monoclinic HfO₂ (P2₁/c), lanthanum–aluminum complex (La_Hf–Al_Hf), lowest-energy configuration for each charge state by HSE06 (remark: not checked against measurements) -> change in defect formation energy at -1.5% volumetric strain under hydrostatic deformation, charge state -2, Fermi level at the VBM 200 meV, change in defect formation energy at +1.5% volumetric strain under hydrostatic deformation, charge state -2, Fermi level at the VBM -171 meV, formation energy at -2% (001) biaxial strain relative to the unstrained crystal, charge state -2, Fermi level at the valence band maximum 280 meV, formation energy at +2% (001) biaxial strain relative to the unstrained crystal, charge state -2, Fermi level at the valence band maximum -264 meV, formation energy relative to the unstrained crystal at -1% strain under [100] uniaxial stress, charge -2, Fermi energy at the valence band edge 133 meV, formation energy relative to the unstrained crystal at +1% strain under [100] uniaxial stress, charge -2, Fermi energy at the valence band edge -134 meV
cubic ZnS, chlorine–silver complex (Cl_S–Ag_Zn), lowest-energy configuration for each charge state by HSE06 (remark: not checked against measurements) -> formation energy relative to the unstrained crystal at -1.5% hydrostatic volume strain, defect charge 0 90 meV, formation energy relative to the unstrained crystal at +1.5% hydrostatic volume strain, defect charge 0 -90 meV, formation energy shift for q = 0 under -2% in-plane biaxial strain on (001), energetically preferred orientation 87 meV, formation energy shift for q = 0 under +2% in-plane biaxial strain on (001), energetically preferred orientation -109 meV, ΔE_form (-1% strain, uniaxial stress ∥ [110], q = 0, most stable orientation) 19 meV, ΔE_form (+1% strain, uniaxial stress ∥ [110], q = 0, most stable orientation) -31 meV